DFT results

Task: estimate the HSE06 result for Sn substituting for Sb in MnSbSe2I (C2/m) (25% Sn).
Answer: theoretical widest gap near the Fermi level 1.486 eV, theoretical gap between filled and empty levels 0.000 eV, net spin moment of the cell 19 μB and largest spin moment on one atom 4.479 μB

Q: What does WC give for rhombohedral MgAg (R-3m, #166)?
A: The density of states within about 0.2 eV of the Fermi level is 0.318 states/eV per atom.